First-principles data

At the HSE level, LiCu2AgCl4 in I-4 shows a conduction-band effective mass of 0.38 m0.
According to HSE, CdZnCaTeO6 in R3 has a conduction-band effective mass of 0.32 m0.
At the GLLB-SC level, ZnSiP2 (zinc silicon diphosphide) in C2 shows a conduction-band effective mass of 0.39 m0. Measurements on ZnSiP2 (I-42d) find an electron mass of 0.4 m_e (single crystal).
At the r²SCAN+rVV10 level, a sheet of CaSn2Br6 in C2/m (1 layer) shows a conduction-band effective mass of 0.46 m0.
According to r²SCAN, CaCs2ICl3 in Immm has a conduction-band effective mass of 0.46 m0.
According to HSE, Ca4PBr5 in C2/m has a conduction-band effective mass of 0.54 m0.
At the GGA-PBEsol level, TcRb2CsO4 in I-42m shows a conduction-band effective mass of 1.13 m0.
At the rVV10 level, a 2D form of ordered HfS0.5Se1.5 in P2/m (1-layer slab) shows a conduction-band effective mass of 0.34 m0.
At the GGA-PBEsol level, NbTa5Li2O16 in Pc (remark: doubtful) shows a conduction-band effective mass of 1.90 m0.
At the rVV10 level, a sheet of CdSnSCl2 in Cmcm (2 layers) shows a conduction-band effective mass of 0.52 m0.
At the r²SCAN level, Al2Ga2Te3Se3 in P1 shows a conduction-band effective mass of 0.25 m0.
According to LDA+U, a 2D form of CuAsO2 in P-1 (1-layer slab) has a conduction-band effective mass of 1.00 m0.
According to TM, CuKCsBrCl6 in I-4m2 has a conduction-band effective mass of 0.29 m0.
According to r²SCAN+D3(BJ), a 2D form of TiCl2 (titanium(II) chloride) in R3m (number of layers: 2) has a conduction-band effective mass of 1.51 m0.
According to rVV10, SnGe3S4Se4 in P222 has a conduction-band effective mass of 0.48 m0.
At the HISS+SOC level, Ga3B2NP4 in R3m shows a conduction-band effective mass of 0.26 m0.
At the rVV10 level, a sheet of NaTaBr6 in C2/m (2 layers) (remark: doubtful) shows a conduction-band effective mass of 1.46 m0.
According to r²SCAN+D3(BJ)+SOC, a sheet of TeSe2 in C2 (3 layers) (remark: doubtful) has a conduction-band effective mass of 0.56 m0.
According to r²SCAN+D4+SOC, GaIn3Te2Se2 in Pm has a conduction-band effective mass of 0.13 m0.
According to GGA-PBEsol, Ba2CPNBr2 in Cm (remark: doubtful) has a conduction-band effective mass of 1.23 m0.
According to r²SCAN, Pb2CaTe3 in Immm has a conduction-band effective mass of 0.17 m0.
According to HISS, AuCaBaO2Cl in P2/m (remark: doubtful) has a conduction-band effective mass of 0.58 m0.
At the HSE level, Ag2MgSiTe3S in Cm shows a conduction-band effective mass of 0.18 m0.
At the r²SCAN level, TiSr2O3F2 in P4/nmm shows a conduction-band effective mass of 0.90 m0.
According to HSE06+D3, a 2D form of PtZrSSe3 in Pm (1-layer slab) has a conduction-band effective mass of 0.38 m0.
According to r²SCAN+D3(BJ), a 2D form of BiSbSeTe2 in R-3m (number of layers: 2) has a conduction-band effective mass of 0.10 m0.
According to HSE, BiHgBaNa in F-43m (remark: doubtful) has a conduction-band effective mass of 0.42 m0.
According to GGA-PBEsol, ordered AlP0.4Sb0.6 in I-4m2 has a conduction-band effective mass of 0.19 m0.
At the LMBJ level, Ba2Ca2P2O in I4/mmm shows a conduction-band effective mass of 0.35 m0.
At the r²SCAN+rVV10 level, a sheet of CoI3 in R-3 (2 layers) (remark: doubtful) shows a conduction-band effective mass of 6.81 m0.
According to vdW-DF-cx, ordered BeSe0.5Te0.5 in I-42d (remark: doubtful) has a conduction-band effective mass of 0.34 m0.
According to r²SCAN+D3(BJ)-ATM+SOC, Rb2H2Te in C2/c has a conduction-band effective mass of 1.06 m0.